Simulation summary

ZnMnLa6N2 (space group I4/mmm, No. 139), ε_biax = -1.2% in the (110) plane by DFT-PBEsol => lowest optical-branch frequency at the BZ center (negative for an imaginary mode) 22.16 cm^-1